Formula, Space group, Case, Method, "n-type power factor anisotropy at 300 K (AMSET, best-axis peak over worst-axis value at the same doping)", Peak dimensionless figure of merit for electron carriers at 300 K with an assumed phonon thermal conductivity κph, Electron deformation potential [eV], Optical dielectric constant (AMSET input), εs (AMSET input), Effective POP energy [meV]
ordered Cd0.8Zn0.2S, I-4, "temperature: 300, carriers: electrons, doping: 19", r2SCAN meta-GGA, 1.0, 0.12, 4.3, 5.5, 9.1, 37